First-principles data

formula & case & theory & new Si-Sn bond length in the product [Å] \\
\hline
(2×1) phase of H-covered Ge(001) & reaction SiCl4(g) + H* → SiCl3* + HCl(g) (exchange with a surface group; the two bonds swap partners) at a surface Sn atom next to Ge, 2.56 nm² cell & r²SCAN+rVV10 & 2.57 \\